| compound | space group | case | functional | remark | photon energy at which absorption reaches 1 per μm [eV] |
|---|---|---|---|---|---|
| Zn2GeO4 | R-3 | gap: own, wavelength: 589, thickness: 500 | r2SCAN with independent particles and r2SCAN's gap, where absorption reaches 1 per μm | - | 2.80 |
| YScO2(O2) | Cm | - | r2SCAN with independent particles and HSE06's gap, where absorption reaches 1 per μm | by direct transitions alone, 0.21 eV above the indirect gap | 5.58 |